Computed values

* GeRu2Si (Fm-3m), (1 1 0) surface, thickness t = 6.3 Å: r2SCAN+SOC specific surface energy 1.5 J m⁻²
* LaPdSb2 (P4/nmm), (1 0 0) surface, thickness t = 4.5 Å: HISS+SOC WF 4.2 eV
* Sn2SrZn2 (P2_1/m), (1 0 0) surface, thickness t = 9.4 Å: r2SCAN+rVV10 specific surface energy 0.8 J m⁻²
* Pb3STe3Zn (Amm2), Cl replacing S, on 1 of 4 sublattice sites: LDA computed largest energy gap near the Fermi level 0.777 eV, computed gap between the highest occupied and lowest unoccupied levels 0.000 eV
* Ag2Au9Sn (P4/mmm), neutral Ag-on-Au antisite (site 3 of 4), supercell size: 24 atoms, reference: pure elements: r2SCAN+SOC formation enthalpy -0.1 eV
* Ca2MgZn3 (P6_3/mmc): HSEsol electronic density of states near the Fermi level (within about 0.4 eV) 0.437 states/eV per atom
* AuBa2Cu (Amm2), (0 1 0) surface, thickness t = 6.8 Å: HSE06 computed band gap E_g 0.0 eV
* Sc4GeS2 (P21/m), neutral Ge vacancy, 28-atom cell, from the pure elements: PET-OMat-S (machine-learned potential) formation enthalpy 2.7 eV
* MgO3Zr (R-3), (11-20) surface, thickness t = 8.0 Å: OFR2 (remark: doubtful: it includes the strain energy of another functional's geometry) specific surface energy 1.7 J m⁻²
* Cu2O3Sr (Cmmm), Se replacing O (6-fold site), on 1 of 18 sublattice sites: r2SCAN electronic density of states near the Fermi level (within about 0.4 eV) 0.301 states/eV per atom
* Rh3Sc2Ti (P4/mmm): PBEsol minimum optical phonon frequency ω_min at the Γ point (imaginary modes negative) 89.19 1/cm
* Al6Co2Ni3Ru (P2/m), (1 0 0) surface, thickness t = 12.1 Å: PBEsol WF 4.9 eV